Calculated properties

fluorite-type SrF2, (001) in-plane biaxial strain of -2.25%
functional: LDA
calculated direct gap Eg,dir: 7.125 eV